Simulation summary

Crystal & Symmetry & Case & Theory & Result \\
\hline
ordered Hf$_{1.5}$Zr$_{0.5}$CTe & P3m1 & neutral N in an interstitial position, cell size N$_{atoms}$ = 32 & DFT (PBEsol) & density of states within about 0.4 eV of the Fermi energy 0.261 states/eV per atom \\
celestine (SrSO4) & Pnma & (001) surface, 6.9 Å film & DFT (PBEsol) & γ$_{surf}$ 0.38 J/m2 \\
Al1 Sn4 & - & film, in (001) orientation,, ~13 Å thick, outermost Sn replaced by Ge & DFT (PBEsol) & mean nearest-neighbour (NN) spacing 2.755 angstrom; thickness between the outermost atoms 10.82 angstrom; nearest-neighbour distance from a substitution site to the rest of the slab 2.590 angstrom \\
Ge1 In1 La2 & Amm2 & neutral vacancy on the La sublattice (next to 4 Ge and 3 In), 28 atoms per supercell, pure elements as reference & DFT (PBEsol) & formation energy E$_f$ 3.02 eV \\